Computed values

crystal	space group	system	method	remark	result
TaTc24Sn4	I-43m	(310) surface	r²SCAN	-	work function 4.4 eV
Rb$_3$IrO$_5$	Cmcm, #63	-	r²SCAN	-	volume 19 Å³ per atom
CaNdSc$_4$O$_8$	P2$_1$/c, #14	-	r²SCAN	4f levels left out	calculated band gap 0.0 eV
Y$_8$SnTa$_3$O$_{21}$	C2, #5	-	r2SCANh	-	energy of formation -3.5 eV per atom